1. monoclinic KTlGeSe₃ (C2/m): r2SCAN+rVV10 energy above hull 0.0 meV/atom, cohesive energy 3.30 eV/atom, density 5.09 g/cm³, formation energy with spin-orbit coupling -0.700 eV/atom
2. Sc2InAl5 (Amm2): r2SCAN states at the Fermi level 0.47 per eV per atom
3. NaGe2N3 (Cmc21): r2SCAN shifted to the HSE06 gap refractive index at 589 nm (along a) 2.17, refractive index at 589 nm (along b) 2.12, refractive index at 589 nm (along c) 2.11
4. cubic AgHf₂S₄ (Fd3̄m): r2SCAN absorption of a small sphere in water (400 to 700 nm) 5.2 μm²/μm³, absorption of a small sphere in water (700 to 1350 nm) 11 μm²/μm³
5. monoclinic Li₃Cr₂TiS₆ (C2/m): HSE06 theoretical band gap 1.70 eV
6. orthorhombic FrCeCl₅ (Immm): HSE06 theoretical band gap 2.95 eV
7. orthorhombic Zr₃RuN (Cmcm): r2SCAN colour CIELAB (L*) 76, colour CIELAB (a*) 2, colour CIELAB (b*) 1, colour CIELAB (C*) 2
8. tetragonal Ti₅Al₁₁ (P4mm): r2SCAN interband ε2 (0.5 eV) 58, interband ε2 (0.75 eV) 40, interband ε2 (1 eV) 31, interband ε2 (1.25 eV) 28, interband ε2 (1.5 eV) 32, interband ε2 (2 eV) 24